1. rock-salt MgO, Ga atom occupying a Mg lattice site (GaMg), charge 0, spin 1/2, about Oh symmetry, nucleus: Mg with 6 O at 2.10 Å, 5.95 Å from the atom with the most spin, mean of 12 alike: hybrid DFT (HSE06) (remark: this charge is never the stable one) ²⁵Mg nuclear quadrupole coupling constant -0.16 MHz, local spin population from Voronoi analysis 0.001 electrons